{"formula": "Ti5Pb", "sg": "Cmmm", "xc": "DFT-PBEsol", "lowest optical-branch frequency at the BZ center (negative for an imaginary mode) [1/cm]": 111.2}
{"formula": "LaVO4 (lanthanum vanadate)", "sg": "I41/a", "case": "external pressure of 1.5 GPa", "xc": "DFT-r2SCAN", "lowest optical-branch frequency at the BZ center (negative for an imaginary mode) [1/cm]": 106.2, "mean high-frequency relative permittivity": 4.515, "static refractive index n(0) averaged over directions": 2.125, "birefringence Δn (ne − no)": -0.062}
{"formula": "V5Mo", "sg": "P-3m1", "case": "+1.2% equibiaxial strain in (0001)", "xc": "HISS", "remark": "doubtful: it relaxed to a cell whose proportions differ from the given one's by over 8%", "lowest optical-branch frequency at the BZ center (negative for an imaginary mode) [1/cm]": 133.8}
{"formula": "Au3AgBi2", "sg": "I4/mmm", "xc": "HSE12s", "lowest optical-branch frequency at the BZ center (negative for an imaginary mode) [1/cm]": 10.78}
{"formula": "ordered W1.5Mo1.5Pt", "sg": "P-4m2", "xc": "PET-OMat-S (machine-learned potential)", "lowest optical-branch frequency at the BZ center (negative for an imaginary mode) [1/cm]": 94.27}
{"formula": "ZrSe5", "sg": "Cmcm", "xc": "PET-OMAD-S+D3(BJ) (machine-learned potential)", "lowest optical-branch frequency at the BZ center (negative for an imaginary mode) [1/cm]": 22.67}
{"formula": "Al4AsO3", "sg": "I4/mmm", "xc": "SevenNet-0 (machine-learned potential)", "lowest optical-branch frequency at the BZ center (negative for an imaginary mode) [1/cm]": -322.5}
{"formula": "Ge2Si3C2", "sg": "R3m", "case": "at 4 GPa", "xc": "DFT-r2SCAN", "lowest optical-branch frequency at the BZ center (negative for an imaginary mode) [1/cm]": 54.26}
{"formula": "Y2LuAlO", "sg": "P4/mmm", "case": "at 15 GPa", "xc": "DFT-r2SCAN", "lowest optical-branch frequency at the BZ center (negative for an imaginary mode) [1/cm]": 134.6}
{"formula": "MoRh", "sg": "P-6m2", "xc": "DFT-PBEsol", "lowest optical-branch frequency at the BZ center (negative for an imaginary mode) [1/cm]": 162.2}
{"formula": "YHfP2", "sg": "R-3m", "xc": "DFT-HSE06", "lowest optical-branch frequency at the BZ center (negative for an imaginary mode) [1/cm]": 127.1}
{"formula": "Ca6SnO8", "sg": "Fm-3m", "xc": "PET-OMat-S+D3(BJ) (machine-learned potential)", "lowest optical-branch frequency at the BZ center (negative for an imaginary mode) [1/cm]": 125.3, "direction-averaged lattice contribution to the thermal conductivity at 300 K [W m-1 K-1]": 8.271, "mean phonon thermal conductivity κph at 300 K, excluding phonon-isotope scattering [W m-1 K-1]": 8.383}
{"formula": "cubic perovskite cesium cadmium chloride", "case": "+4.5% biaxial (001) strain at constant perpendicular cell length", "xc": "DFT-r2SCAN", "lowest optical-branch frequency at the BZ center (negative for an imaginary mode) [1/cm]": 43.96}
{"formula": "ordered PdIn0.5Al0.5", "sg": "P63/mmc", "xc": "MACE-MPA-0 (machine-learned potential)", "lowest optical-branch frequency at the BZ center (negative for an imaginary mode) [1/cm]": 62.06}
{"formula": "Ti5MoAl2C4", "sg": "P-3m1", "xc": "MACE-MPA-0 (machine-learned potential)", "lowest optical-branch frequency at the BZ center (negative for an imaginary mode) [1/cm]": 58.88}
{"formula": "sinoite (disilicon dinitride oxide)", "xc": "DFT-PBEsol", "lowest optical-branch frequency at the BZ center (negative for an imaginary mode) [1/cm]": 175.2, "direction-averaged lattice contribution to the thermal conductivity at 300 K [W m-1 K-1]": 76.96, "mean phonon thermal conductivity κph at 300 K, excluding phonon-isotope scattering [W m-1 K-1]": 78.12}
{"formula": "In2AlPAs2", "sg": "Cm", "xc": "DFT-PBEsol", "lowest optical-branch frequency at the BZ center (negative for an imaginary mode) [1/cm]": 58.56}
{"formula": "ordered HgSe0.4Te0.6", "sg": "R3m", "xc": "DFT-PBEsol", "lowest optical-branch frequency at the BZ center (negative for an imaginary mode) [1/cm]": 16.18}
{"formula": "cubic barium disilicide", "case": "-2.4% equibiaxial strain in (001)", "xc": "DFT-PBEsol", "lowest optical-branch frequency at the BZ center (negative for an imaginary mode) [1/cm]": 58.35}
{"formula": "Pb4CdS3Se2", "sg": "I4mm", "case": "+2.25% biaxial (110) strain at constant perpendicular cell length", "xc": "DFT-r2SCAN", "lowest optical-branch frequency at the BZ center (negative for an imaginary mode) [1/cm]": -67.31}
{"formula": "Zr4CuGa", "sg": "I422", "xc": "PET-OMAD-S (machine-learned potential)", "lowest optical-branch frequency at the BZ center (negative for an imaginary mode) [1/cm]": 105.8}
{"formula": "cubic perovskite CsYbCl3", "sg": "Pm-3m", "xc": "BLYP+D3(BJ)", "lowest optical-branch frequency at the BZ center (negative for an imaginary mode) [1/cm]": 48.12, "birefringence Δn (ne − no)": 0.000}
{"formula": "NiAs-type aluminum phosphide", "sg": "P63/mmc", "case": "external pressure of 8 GPa", "xc": "MACE-MPA-0 (machine-learned potential)", "lowest optical-branch frequency at the BZ center (negative for an imaginary mode) [1/cm]": 191.6}
{"formula": "SbSeCl", "sg": "C2/m", "case": "+1% equibiaxial strain in (100)", "xc": "HSE06+D3", "lowest optical-branch frequency at the BZ center (negative for an imaginary mode) [1/cm]": -53.21}
{"formula": "PdAg2Sn4", "sg": "R-3m", "xc": "SevenNet-0 (machine-learned potential)", "lowest optical-branch frequency at the BZ center (negative for an imaginary mode) [1/cm]": 36.41}
{"formula": "Mg3BN3", "sg": "P4/mmm", "case": "-3% biaxial strain in the (001) plane", "xc": "DFT-PBEsol", "lowest optical-branch frequency at the BZ center (negative for an imaginary mode) [1/cm]": 143.9, "direction-averaged lattice contribution to the thermal conductivity at 300 K [W m-1 K-1]": 24.93, "κL perpendicular to c at 300 K [W m-1 K-1]": 29.62, "mean phonon thermal conductivity κph at 300 K, excluding phonon-isotope scattering [W m-1 K-1]": 25.80}
{"formula": "VNbP2", "sg": "P-3m1", "xc": "DFT-PBEsol", "lowest optical-branch frequency at the BZ center (negative for an imaginary mode) [1/cm]": 231.2, "ρph(300 K) in the ab plane [μΩ-cm]": 31.69, "phonon-limited resistivity along the c axis at 300 K [μΩ-cm]": 26.83, "electron-phonon coupling constant λ": 0.285, "electronic mean free path ℓ at 300 K [nm]": 5.892}
{"formula": "Sr2ZnO2Br2", "sg": "C2/m", "case": "+1% equibiaxial strain in (100)", "xc": "DFT-PBEsol", "lowest optical-branch frequency at the BZ center (negative for an imaginary mode) [1/cm]": 58.21, "mean high-frequency relative permittivity": 3.857, "static refractive index n(0) averaged over directions": 1.964}
{"formula": "CaIrMnSi2", "sg": "I-4m2", "xc": "DFT-PBEsol", "lowest optical-branch frequency at the BZ center (negative for an imaginary mode) [1/cm]": 157.5}
{"formula": "Co3CuAl2", "sg": "P4mm", "xc": "DFT-r2SCAN", "remark": "doubtful", "lowest optical-branch frequency at the BZ center (negative for an imaginary mode) [1/cm]": 140.3}
{"formula": "MgHg2ZnSe4", "sg": "R3m", "xc": "DFT-r2SCAN", "lowest optical-branch frequency at the BZ center (negative for an imaginary mode) [1/cm]": 19.54}
{"formula": "Ba2Au3Si", "sg": "Pmm2", "xc": "DFT-r2SCAN", "lowest optical-branch frequency at the BZ center (negative for an imaginary mode) [1/cm]": 50.86}